Simulation summary

| compound | space group | system | theory | result |
|---|---|---|---|---|
| Cu₆Pd₂Sn₃Sb | Pmm2 | - | PBEsol | volumetric mass density 8.712 g cm⁻³; average nearest-neighbor distance ⟨d_NN⟩ 2.566 Å; lattice constant a 4.451 Å; b-axis lattice constant 5.104 Å; lattice parameter c 8.995 Å; average nearest-neighbor distance at the 10-coordinate Cu site 2.615 Å |
| ordered PbHgS₀.₅Te₁.₅ | P3m1 | - | r2SCAN | volumetric mass density 6.806 g cm⁻³; average nearest-neighbor distance ⟨d_NN⟩ 2.866 Å; lattice constant a 4.481 Å; lattice parameter c 17.26 Å; average nearest-neighbor distance at the 4-coordinate Pb site 3.116 Å |
| L12 Pt3Ag | Pm-3m | +0.5% uniaxial strain along [110] | r2SCAN | volumetric mass density 18.34 g cm⁻³; average nearest-neighbor distance ⟨d_NN⟩ 2.808 Å; shortest Ag nearest-neighbour distance 2.808 Å; maximum distance from Ag to its first-shell neighbors 2.823 Å; mean ε_trans -0.182 % |
| TlTiSe₂ | C2/c | - | r2SCAN | volumetric mass density 5.662 g cm⁻³; average nearest-neighbor distance ⟨d_NN⟩ 2.681 Å; lattice constant a 7.901 Å; b-axis lattice constant 11.25 Å; lattice parameter c 6.181 Å; conventional unit-cell parameter β 118.9 ° |
| Ru₅NiAl₆ | Cmmm | - | r2SCAN | volumetric mass density 7.707 g cm⁻³; average nearest-neighbor distance ⟨d_NN⟩ 2.553 Å; lattice constant a 4.180 Å; b-axis lattice constant 12.54 Å; lattice parameter c 5.970 Å; average nearest-neighbor distance at the 8-coordinate Ni site 2.573 Å |
| Fe2V2O7 | C2/c | - | r2SCAN | volumetric mass density 3.737 g cm⁻³; average nearest-neighbor distance ⟨d_NN⟩ 1.759 Å; lattice constant a 7.348 Å; b-axis lattice constant 8.149 Å; lattice parameter c 10.25 Å; conventional unit-cell parameter β 109.5 ° |
| FePtB2 | Amm2 | - | PBEsol | volumetric mass density 12.25 g cm⁻³; average nearest-neighbor distance ⟨d_NN⟩ 2.016 Å; lattice constant a 3.162 Å; b-axis lattice constant 3.114 Å; lattice parameter c 7.507 Å; average nearest-neighbor distance at the 7-coordinate Pt site 2.265 Å |
| ScIr₂Al | Fm3̄m | - | r2SCAN | volumetric mass density 12.67 g cm⁻³; average nearest-neighbor distance ⟨d_NN⟩ 2.688 Å; lattice constant a 6.208 Å; average nearest-neighbor distance at the 8-coordinate Al site 2.688 Å |